First-principles data

With HSE06 hybrid DFT, we obtain for substitutional Ag on the Au site in AuCoNSr2 [P4/mmm] (1 in 6) (remark: doubtful: it includes the strain energy of another functional's geometry) an energy of substitution of 0.94 eV.
With AM05, we obtain for a neutral Al antisite on the Ni site in Al3Hf2Ni [P63/mmc] (36-atom cell) a near-Fermi-level density of states (DOS, window half-width ≈ 0.4 eV) of 0.769 states/eV per atom.